- GeSe in Cmcm: optB86b-vdW net magnetization 0.00 Bohr magnetons per atom
- Lu5Pd2Bi in I4/mcm: r²SCAN net magnetization 0.00 Bohr magnetons per atom
- triclinic Y8MnSc23O48 in P1, triclinic: r²SCAN (remark: the magnetic order is undecided) net magnetization 0.05 Bohr magnetons per atom
- La3SiCl3 in I4132: r²SCAN net magnetization 0.00 Bohr magnetons per atom
- Ni$_3$Cu$_3$Li$_4$Te$_2$O$_{16}$ in Cm, monoclinic: r²SCAN (remark: the magnetic order is undecided) net magnetization 0.11 Bohr magnetons per atom
- Bi$_2$ZnCa in I4/mmm, tetragonal: r2SCAN+rVV10 net magnetization 0.00 Bohr magnetons per atom
- Pa$_2$LaO$_6$ in Immm, orthorhombic: HSE (remark: the magnetic order is undecided) net magnetization 0.00 Bohr magnetons per atom
- Pr4BBr5 in C2/m: r2SCAN+rVV10 (remark: 4f moments left out) net magnetization 0.00 Bohr magnetons per atom
- Mn2NbS6 in C2/m: r2SCAN+rVV10 (remark: the magnetic order is undecided) net magnetization 0.00 Bohr magnetons per atom
- Ca2SeS in I-42d: r2SCAN+rVV10 net magnetization 0.00 Bohr magnetons per atom
- Ti5Hg2C3 in R-3m: GGA-PBEsol net magnetization 0.00 Bohr magnetons per atom
- OsMn$_4$V$_5$ in P4/mmm, tetragonal: GGA-PBEsol net magnetization 0.00 Bohr magnetons per atom
- Zr$_4$Bi$_2$O$_{11}$ in C2/c, monoclinic: r²SCAN net magnetization 0.00 Bohr magnetons per atom
- V$_7$Ba$_8$O$_{22}$ in R$\bar{3}$m, rhombohedral: r²SCAN net magnetization 0.03 Bohr magnetons per atom
- ZrAg$_2$Cs$_2$Te$_4$ in C222, orthorhombic: HSE net magnetization 0.00 Bohr magnetons per atom
- ThIr in Cmcm: r²SCAN net magnetization 0.00 Bohr magnetons per atom
- Zr$_5$C$_4$ in I4/m, tetragonal: GGA-PBEsol net magnetization 0.00 Bohr magnetons per atom
- ThBaN$_2$ in R$\bar{3}$m, rhombohedral: r2SCAN+rVV10 net magnetization 0.00 Bohr magnetons per atom
- Mn$_4$SiP in Pnma, orthorhombic: r²SCAN net magnetization 1.86 Bohr magnetons per atom
- alpha-zinc pyrovanadate: r2SCANh net magnetization 0.00 Bohr magnetons per atom
- AuLuO$_2$ in R$\bar{3}$m, rhombohedral: r²SCAN net magnetization 0.00 Bohr magnetons per atom
- Co16Ru47Cd in Cm: r²SCAN net magnetization 0.00 Bohr magnetons per atom
- Co$_2$Ca$_3$Ge$_3$O$_{12}$ in Ia$\bar{3}$d, cubic: r2SCAN+U net magnetization 0.00 Bohr magnetons per atom
- α-rubidium azide in I4/mcm, tetragonal: r²SCAN net magnetization 0.00 Bohr magnetons per atom
- Sc2OSe2 in C2/m: HSE net magnetization 0.00 Bohr magnetons per atom
- SnPbTe$_2$ in P4/mmm, tetragonal: r2SCAN+rVV10 net magnetization 0.00 Bohr magnetons per atom
- Zn$_3$Hg$_8$AgSe$_{12}$ in P1, triclinic: r2SCAN+rVV10 net magnetization 0.00 Bohr magnetons per atom
- Al$_{12}$Sc$_{11}$LaN$_{24}$ in Pm, monoclinic: HSE net magnetization 0.00 Bohr magnetons per atom
- Mg$_4$CuO$_5$ in I4/mmm, tetragonal: r²SCAN (remark: the magnetic order is undecided) net magnetization 0.10 Bohr magnetons per atom
- wurtzite TlAs: r2SCAN+rVV10 net magnetization 0.00 Bohr magnetons per atom
- AlTi$_3$N in P4/mbm, tetragonal: r²SCAN net magnetization 0.00 Bohr magnetons per atom
- CrSbF$_{10}$ in P2$_1$/c, monoclinic: r2SCAN+U (remark: the magnetic order is undecided) net magnetization 0.08 Bohr magnetons per atom